- melt-quenched amorphous InGaZnO₄ (quench rate 3 K/ps), O atom (of a hydroxyl; neighbours Zn at 2.02 Å (which has 4 O), In at 2.15 Å (6 O), In at 2.46 Å (6 O); H at 0.969 Å; 0.97 Å from the defect) at interstitial H (charge +1; as a hydroxyl; nearest metals Zn at 2.4 Å, In at 2.6 Å, In at 2.7 Å, In at 2.8 Å and In at 2.8 Å): r2SCAN ΔSCF (remark: a learned potential made the glass; without the cell's charged background, about 0.2 eV higher per unit of positive charge) O 1s binding energy relative to the average for oxygen in the defect-free film 1.73 eV